Calculated properties

HSE06 hybrid DFT gives Cs2ThF6 (No. 12) an enthalpy of formation of -3.7 eV/atom. r2SCAN meta-GGA gives Li2MgBeH6 (P-1) an enthalpy of formation of -0.3 eV/atom. r2SCAN meta-GGA predicts that Fe3Si (Pm-3m) has an enthalpy of formation of -0.2 eV/atom. Experimentally, Fe3Si (Fm-3m) has a formation enthalpy of -93.8 kJ/mol (298 K). r2SCAN+rVV10 predicts that MoCl<sub>3</sub> (P6<sub>3</sub>/mcm) has an enthalpy of formation of -1.2 eV/atom. Experiment gives MoCl3 (phase not stated) a formation enthalpy of -92.5 kcal/mol, or -1 eV/atom (298 K). r2SCAN meta-GGA predicts that Heusler Ru<sub>2</sub>ZrSn has an enthalpy of formation of -0.7 eV/atom. DFT (PBE) gives VMoBC (Cmcm) an enthalpy of formation of -0.5 eV/atom. r2SCAN meta-GGA predicts that PrNiO<sub>3</sub> perovskite (Pnma) has an enthalpy of formation of -2.4 eV/atom. r2SCAN meta-GGA predicts that LiBH<sub>4</sub> (Ama2) has an enthalpy of formation of -0.4 eV/atom. In experiments on LiBH4 (Pnma), the formation enthalpy is -190.8 kJ/mol (298 K).